one Mg atom on a substrate-free 1H-TaS₂ single layer with an isolated S vacancy in the upper atomic plane of S, landing site when arriving from above by rev-vdW-DF2 (remark: the same calculation in r2SCAN+rVV10 missed its lab check) -> vertical displacement from the sheet midplane, upward positive 2.28 Å
single Ga atom on freestanding 1T-SnS₂ monolayer with one S vacancy in the top S layer, relaxed adsorption configuration, approached from below by r2SCAN+rVV10 (remark: this method missed its lab check) -> vertical displacement from the sheet midplane, upward positive -3.42 Å